Calculations on t-KNbO$_3$(001) (space group P4mm) between TiN(001) electrodes in short circuit (16 cation planes thick, ending in NbO2 below and KO above, rock-salt TiN strained to fit the film, started as one domain, polarized away from the top interface, planes counted from the interface that the polarization points away from) with r²SCAN+rVV10 (remark: not checked against measurements; the electrode is strained by up to 6.0%) yield an average atoms-in-molecules (AIM) charge per cation in cation layer 1 of 0.80 e, an average atoms-in-molecules (AIM) charge per cation in cation layer 2 of 2.76 e, an average atoms-in-molecules (AIM) charge per cation in cation layer 3 of 0.83 e, an average atoms-in-molecules (AIM) charge per cation in cation layer 4 of 2.82 e, an average atoms-in-molecules (AIM) charge per cation in cation layer 5 of 0.83 e and an average atoms-in-molecules (AIM) charge per cation in cation layer 6 of 2.83 e. Calculations on a Zn atom (neighbours O at 1.94, 1.97 and 1.97 Å; H at 1.69 Å; nearest metal Zn at 2.90 Å; 1.69 Å from the defect) at two interstitial H from a split H2 (charge 0; as one H on metal and a hydroxyl; the metals nearest to either H are Zn at 1.7 Å, Zn at 1.7 Å, Zn at 2.3 Å, Zn at 2.4 Å and Zn at 2.6 Å) in amorphous In-Zn oxide (In:Zn = 1:5) with HSE06 ΔSCF on r²SCAN geometries (remark: not checked against measurements; a learned potential made the glass) yield an E$_B$(Zn 2p) − ⟨E$_B$(Zn 2p, defect-free film)⟩ of 0.12 eV. With HSE06 on r²SCAN geometries, we obtain for V_C at the C core of the vacancy-type Frank partial in silicon carbide (space group P6$_3$mc) (4H polytype, b = 1/4[0001], u = ⟨11-20⟩, stacking-fault plane (0001), lowest-energy core model found, linear defect density 1 per 12.3 Å) (remark: the same calculation in r2SCAN missed its lab check in Si; may include the metastable core's own relaxation) an E$_b$ to the dislocation (E$_b$ > 0 attractive), E$_F$ − E$_{VBM}$ = 0.74 eV of 2.96 eV and an E$_b$ to the dislocation (E$_b$ > 0 attractive), E$_F$ − E$_{VBM}$ = 2.27 eV of 4.58 eV. With r²SCAN on HSE06 geometries, we obtain for C incorporated on the O sublattice neighboring Sr incorporated on the Zr sublattice in monoclinic zirconia (charge +1, spin 1/2, on the O site with 3 Zr at a mean 2.09 Å, about C1 symmetry, nucleus: O with 4 Zr at 2.09 to 2.35 Å, 2.58 Å from the atom with the most spin) (remark: this charge is never the stable one) a ¹⁷O quadrupolar coupling constant C$_Q$ of -1.20 MHz and a Voronoi atomic spin population ρ of 0.019 electrons.